With LAK on r2SCAN geometries, we obtain for a Ga atom (bonded to 4 O; to 5 O without the defect; 2.43 Å from the defect) at an O vacancy (charge +2; the missing O was bonded to 2 Ga and 2 Zn; nearest metals Ga at 2.1 Å, Zn at 2.2 Å, Ga at 2.4 Å, Ga at 3.5 Å and Zn at 3.5 Å) in amorphous Ga-Zn oxide (Ga:Zn = 2:1) (remark: such values missed their lab check; a learned potential made the glass; includes a lasting rearrangement of the glass) a NQCC C_Q for Ga-71 of 26.3 MHz.